Simulation summary

crystal  case  functional  remark  C_Q(⁶⁷Zn) [MHz]
amorphous GaZnO_x (Ga/Zn = 1/1)  Zn atom (bonded to 3 O and 1 H; to 4 O without the defect; 1.72 Å from the defect) at interstitial H (charge -1; as H on metal; nearest metals Zn at 1.7 Å, Zn at 1.7 Å, Zn at 3.2 Å, Ga at 3.3 Å and Ga at 3.3 Å)  HSE06 on r²SCAN geometries  such values missed their lab check; a learned potential made the glass; usually not the lowest form at this charge  -10.4
amorphous In-Ga-Zn oxide (In:Ga:Zn = 5:1:6)  Zn atom (bonded to 5 O; 3.98 Å from the defect) at an O vacancy holding one H (charge +1; as H on metal; the missing O was bonded to 4 Zn; nearest metals Zn at 1.9 Å, Zn at 1.9 Å, Zn at 1.9 Å, Zn at 2.2 Å and Ga at 3.4 Å)  LAK on r²SCAN geometries  such values missed their lab check; a learned potential made the glass  18.8